Calculated properties

Formula, Symmetry, Method, Direction-averaged hole mass [m_0]
Ga₂CaSi₂As₂, #166, "r2SCAN+rVV10, without spin-orbit coupling, averaged at 300 K, over all directions", 0.16
Pt₃Ba₄Si₁₆P₄, #218, "r2SCAN+rVV10, without spin-orbit coupling, averaged at 300 K, over all directions", 0.91
Bi2HfO4S, P21/c, "r2SCAN+rVV10, averaged at 300 K", 1.18
fluorite-type BaBr2, Fm-3m, "r2SCAN, averaged at 300 K, over all directions", 1.06
MgGa2SiAs4, I-4, "r2SCAN+rVV10, without spin-orbit coupling, averaged at 300 K, over all directions", 0.45
TiK₂TeO₆, #225, "r2SCAN, averaged at 300 K, over all directions", 1.86
Cd₂AsBr, #26, "r2SCAN+rVV10, averaged at 300 K", 0.81
pyrochlore yttrium zirconate, -, "r2SCAN, without spin-orbit coupling, averaged at 300 K, over all directions", 1.53
Y₂SrH₄O₂, #139, "r2SCAN, averaged at 300 K, over all directions", 0.44
Al₂Ca₃Ge₃O₁₂, #142, "r2SCAN, averaged at 300 K, over all directions", 4.30
Be4HfN4, I4/m, "r2SCAN, averaged at 300 K, over all directions", 0.99
Hf₃NiSe₆, #185, "r2SCAN+rVV10, without spin-orbit coupling, averaged at 300 K, over all directions", 0.37